{"compound": "chalcopyrite MgSiP2", "space_group": "I-42d", "system": "(110) surface, 4.1 Å film", "method": "HSE06@PBE", "electron affinity [eV]": 4.01}
{"compound": "B1 HfN", "lab value": "bulk modulus 306 GPa (rock salt)", "method": "DFT (LDA)", "bulk modulus [GPa]": 310}